AlCl insertion into H$_{3}$Si-PH$_{2}$ by ωB97M-V (Psi4, def2-TZVPD) -> E$_{bind}$ of the complex 12.90 kJ mol⁻¹, E(products) − E(reactants) -78.37 kJ mol⁻¹